## rhombohedral BaEuPBr (R3m)
r2SCAN+rVV10 results
resistivity times mean free path along worst axis: 310 ×10⁻¹⁶ Ω m²
spin polarisation of current: 85 %

## V5Se4 (C2/m)
DFT-r2SCAN results
electrons per atom (filled shells, V 3d): 3.9
band centre from the Fermi level (filled shells, V 3d): -2.27 eV
electrons per atom (filled shells, Se 4p): 4.7
band centre from the Fermi level (filled shells, Se 4p): -4.77 eV

## monoclinic K$_3$NaAg$_2$P$_2$ (Pm)
r2SCAN+rVV10 shifted to the HSE06 gap results
refractive index at long wavelengths: 2.61
electronic permittivity: 6.81
refractive index at 589 nm: 3.47
birefringence at long wavelengths: 0.512
birefringence at 589 nm: 1.558
onset of direct absorption at 1 per μm: 2.03 eV

## LaSc2Cu (P4/mmm)
DFT-r2SCAN results
colour CIELAB (L*): 84
colour CIELAB (a*): -2
colour CIELAB (b*): 3
colour CIELAB (C*): 4

## rhombohedral La$_2$Zn$_{15}$Al$_2$ (R$\bar{3}$m)
DFT-r2SCAN results
mean Bader charge (La): 1.36 e
mean Bader charge (Zn): -0.23 e
mean Bader charge (Al): 0.35 e

## orthorhombic Ba$_3$SrBi$_2$S (Immm)
r2SCAN+rVV10 results
quadrupole coupling size (Bi): 270 MHz
highest NQR line (Bi): 42.7 MHz
field gradient Vzz (S): 4.11 ×10²¹ V/m²
field gradient's asymmetry (S): 0.84
quadrupole coupling size (S): 6.90 MHz
highest NQR line (S): 3.83 MHz

## monoclinic Y$_6$Sb$_2$AsSe$_3$ (C2/m)
r2SCAN+rVV10 results
bulk modulus: 76 GPa

## Zn(H2PO2)2 (Pmma)
r2SCAN+rVV10 shifted to the HSE06 gap results
refractive index at long wavelengths: 1.64
electronic permittivity: 2.68
refractive index at 589 nm: 1.66
birefringence at long wavelengths: 0.006
birefringence at 589 nm: 0.007
Abbe number: 55

## triclinic Na$_2$HgPdF$_6$ (P1)
DFT-r2SCAN results
hole mass (at 2° from a): 5.0 m_e
hole mass (at 18° from b): 45 m_e

## tetragonal RuIrZn (I4mm)
DFT-r2SCAN results
plasma frequency: 4.97 eV
rms Fermi velocity: 4.32 ×10⁵ m/s
resistivity times mean free path: 9.86 ×10⁻¹⁶ Ω m²
lowest plasma frequency: 4.10 eV
highest plasma frequency: 5.36 eV
resistivity times mean free path along best axis: 8.45 ×10⁻¹⁶ Ω m²

## YAgSnS3 (C2/m)
DFT-r2SCAN results
field gradient Vzz (Ag): -5.92 ×10²¹ V/m²
field gradient's asymmetry (Ag): 0.21
field gradient Vzz (Y): 1.07 ×10²¹ V/m²
field gradient's asymmetry (Y): 0.27
field gradient Vzz (Sn): 6.59 ×10²¹ V/m²
field gradient's asymmetry (Sn): 0.32

## Mg2Pt2Zn3 (C2/m)
DFT-r2SCAN results
shear modulus: 49.0 GPa
Young's modulus: 129 GPa
Poisson ratio: 0.32
density: 10 g/cm³
hydrostatic bulk modulus: 119 GPa
universal anisotropy index: 2.2